With r²SCAN with HSE06 band edges, we obtain for the N_O defect in HfZrO4 (P21, #4) (ordered alloy, 2a site coordinated by 2 Zr, 1 Hf and 1 O at an average distance of 2.21 Å) (remark: a further charge may be stable; this method missed its lab check) a lowest thermodynamically stable charge state of -1 e.

Calculations on the Ge_Zn defect in ZnTe with r²SCAN+rVV10 with HSE06 band edges (remark: a charge may not be stable; a further charge may be stable) yield a lowest thermodynamically stable charge state of -2 e.

Calculations on the W_Y defect in bixbyite Y2O3 (Wyckoff 8a site, 6-fold coordinated by O, mean neighbour distance 2.28 Å) with DD-RSH-CAM (remark: the carriers may be the host's own; a charge may not be stable) yield a lowest thermodynamically stable charge state of -1 e.

Calculations on La on Sc's site in ScAl7N8 (Cm) (an ordered alloy) with HSE06 yield a lowest thermodynamically stable charge state of 0.00 e.

With HSE06, we obtain for the Si_i defect in As2Se3 (C2/m, #12) (remark: a further charge may be stable; a lower state may be missing; this method missed its lab check) a lowest thermodynamically stable charge state of 0.00 e.

Calculations on the Ga_Zr defect in baddeleyite (ZrO2) with DD-RSH-CAM (remark: a charge may not be stable; this method missed its lab check) yield a lowest thermodynamically stable charge state of -3 e.

Calculations on the Ni_i defect in 3C-SiC (F-43m, #216) with r²SCAN with HSE06 band edges (remark: a lower state may be missing; a further charge may be stable) yield a lowest thermodynamically stable charge state of 0.00 e.

Calculations on the Mo_i defect in AlSb with HSE06 (remark: a lower state may be missing; this method missed its lab check) yield a lowest thermodynamically stable charge state of 0.00 e.

With r²SCAN with HSE06 band edges, we obtain for the P_i defect in ZnSe (remark: a lower state may be missing; a further charge may be stable) a lowest thermodynamically stable charge state of -1 e.

With r²SCAN with HSE06 band edges, we obtain for the Ta_Nb defect in ferroelectric LiNbO3 (remark: a further charge may be stable) a lowest thermodynamically stable charge state of 0.00 e.

With r²SCAN with HSE06 band edges, we obtain for the Ni_i defect in zinc-blende AlP (F-43m, #216) (remark: a lower state may be missing; a further charge may be stable) a lowest thermodynamically stable charge state of 0.00 e.

With r²SCAN+rVV10 with HSE06 band edges, we obtain for the P_N defect in hexagonal BN (remark: a charge may not be stable) a lowest thermodynamically stable charge state of -2 e.

With DD-RSH-CAM, we obtain for P on F's site in CaF2 (Fm-3m) a lowest thermodynamically stable charge state of -2 e.

Calculations on the Au_i defect in α-Al2O3 (R-3c, #167) with HSE06 (remark: a lower state may be missing; the carriers may be the host's own; a further charge may be stable; this method missed its lab check) yield a lowest thermodynamically stable charge state of -1 e.

Calculations on the W_i defect in InAl7N8 (Cm, #8) (ordered alloy) with HSE06 (remark: a lower state may be missing; a further charge may be stable; this method missed its lab check) yield a lowest thermodynamically stable charge state of 0.00 e.

Calculations on the Cl_i defect in Dy2O3 (Ia-3, #206) with HSE06 (remark: a lower state may be missing; the guest may have taken a host atom's site; this method missed its lab check) yield a lowest thermodynamically stable charge state of -1 e.

Calculations on the Se_O defect in MgO with HSE06 (remark: a further charge may be stable) yield a lowest thermodynamically stable charge state of 0.00 e.

Calculations on the Co_Y defect in YAl3N4 (Cm, #8) (ordered alloy) with HSE06 (remark: this method missed its lab check) yield a lowest thermodynamically stable charge state of -1 e.

Calculations on interstitial Mg in Al7BN8 (Cm) (an ordered alloy) with HSE06 (remark: a lower state may be missing; the guest may have taken a host atom's site; the carriers may be the host's own; a further charge may be stable; this method missed its lab check) yield a lowest thermodynamically stable charge state of 0.00 e.

Calculations on the N_i defect in α-Ga2O3 with DD-RSH-CAM (remark: a lower state may be missing; a charge may not be stable; a further charge may be stable; this method missed its lab check) yield a lowest thermodynamically stable charge state of -3 e.

With HSE06, we obtain for the Ba_Ge defect in GeSi3 (P-4m2, #115) (ordered alloy) (remark: a charge may not be stable; a further charge may be stable; this method missed its lab check) a lowest thermodynamically stable charge state of -2 e.

Calculations on the C_i defect in Ge4Se3S (P-1, #2) (ordered alloy) with HSE06 (remark: a lower state may be missing; a further charge may be stable; this method missed its lab check) yield a lowest thermodynamically stable charge state of -2 e.

With r²SCAN+rVV10 with HSE06 band edges, we obtain for the Ni_W defect in 2H-WSe2 (P63/mmc, #194) (remark: a charge may not be stable; a further charge may be stable; this method missed its lab check) a lowest thermodynamically stable charge state of -2 e.

Calculations on the As_Ga defect in GaSb with r²SCAN+rVV10 with HSE06 band edges (remark: a further charge may be stable) yield a lowest thermodynamically stable charge state of 0.00 e.

With DD-RSH-CAM, we obtain for the Al_i defect in alpha-quartz SiO2 (P3221, #154) (remark: a lower state may be missing; a charge may not be stable; a further charge may be stable; this method missed its lab check) a lowest thermodynamically stable charge state of -3 e.

With DD-RSH-CAM, we obtain for the Ti_Ge defect in tetragonal GeO2 (remark: this method missed its lab check) a lowest thermodynamically stable charge state of -1 e.

With DD-RSH-CAM, we obtain for the W_Cd defect in hawleyite (CdS) (remark: a further charge may be stable) a lowest thermodynamically stable charge state of 0.00 e.

Calculations on La on W's site in 2H-WS2 (P63/mmc) with r²SCAN+rVV10 with HSE06 band edges (remark: a charge may not be stable; this method missed its lab check) yield a lowest thermodynamically stable charge state of -3 e.

Calculations on the Nb_Si defect in sinoite (Si2ON2) with DD-RSH-CAM (remark: the carriers may be the host's own; a charge may not be stable; this method missed its lab check) yield a lowest thermodynamically stable charge state of -3 e.

With r²SCAN with HSE06 band edges, we obtain for the F_O defect in hexagonal La2O3 (Wyckoff 1a site, coordinated by 6 La and 6 O, mean neighbour distance 2.94 Å) (remark: a further charge may be stable; this method missed its lab check) a lowest thermodynamically stable charge state of 0.00 e.

With HSE06, we obtain for Mg on Mo's site in 3R-MoS2 (R3m) (remark: a charge may not be stable) a lowest thermodynamically stable charge state of -3 e.

Calculations on the N_F defect in trigonal YOF with DD-RSH-CAM (remark: a further charge may be stable) yield a lowest thermodynamically stable charge state of -2 e.